DFT results

tetragonal Cu2Hf4LiSi4P2Se2Cl (0 0 1) (I4/mmm, no. 139) was studied in r2SCAN+rVV10, where its surface formation energy equals 0.23 J m⁻².
Within r2SCAN+U, rhombohedral Fe14Ca4O25 (10-14) (R32, no. 155) is found to have a surface formation energy of 1.29 J m⁻².
cubic Fe4HfSc (1 1 1) (F-43m, no. 216) was studied in DFT-r2SCAN, where its surface formation energy equals 2.31 J m⁻².
The (1-10) surface of La4Ac2CuW2O13Cl5 (P-1) was studied in r2SCAN+rVV10, where its surface formation energy equals 0.78 J m⁻².